When tetragonal Ta2Sn (No. 139) is calculated with vdW-DF3-opt2, the volume is 18.9 Å³/atom.
When rhombohedral Zn3BeS4 (No. 160) is calculated with HSE06+D3, the net magnetic moment is 0.00 μB/atom.
When orthorhombic magnesium bromide (No. 72) is calculated with HSE06+D3, the formation energy is -1.53 eV/atom. As measured, MgBr2 (P-3m1) has a formation enthalpy of -519 kJ/mol (298 K).
When TiTe3 (P21/m) is calculated with Ziman's formula (on r²SCAN's electron-phonon coupling, with PBEsol's spin-orbit correction), the rise of the phonon-limited resistivity with temperature at 300 K in r2SCAN, with any correction for spin-orbit coupling is 0.348 % per K.